* Pt2Au13 (P-1), neutral O interstitial, 30-atom cell, Pt-rich: MACE-MPA-0 (machine-learned potential) defect formation energy 0.7 eV